Simulation summary

rev-vdW-DF2 run on aniline adsorbed on bare Cu(111), coverage 1.14 per nm², intact finished: d_min(N_ads-Cu_surf) = 2.22 angstrom